Task: estimate the DFT-r2SCAN result for a Zn atom (bonded to 4 O; 2.76 Å from the defect) at interstitial H (charge -1; as H on metal; nearest metals Ga at 1.6 Å, Zn at 2.2 Å, Zn at 2.8 Å, Ga at 2.9 Å and Ga at 3.0 Å) in amorphous GaZnO_x (Ga/Zn = 5/1) (remark: not checked against measurements; a learned potential made the glass; usually not the lowest form at this charge; without the cell's charged background, about 0.2 eV higher per unit of positive charge; with the core hole its sign may differ).
Answer: initial-state Zn 1s binding-energy shift (relative to its element's mean in the defect-free film) 0.09 eV and initial-state Zn 1s binding-energy shift (relative to the same atom without the defect) 0.10 eV

Task: estimate the r²SCAN ΔSCF on r²SCAN+rVV10 geometries result for a C atom (in C8H13Pt; bonded to H, 2 C and Pt; one of 4 alike) of the adsorbed product of the step Pt(MeCp)Me3 → Pt(MeCp)Me2* + Me* on bare Rh(111) (coverage 1.01 per nm²) (remark: its lab check passed, but had no case like this; the product may have lower forms; a charge-transfer final state, so the main line may lie higher).
Answer: core-level C 1s binding energy (from the Fermi level, calibrated to one measured line) 284.23 eV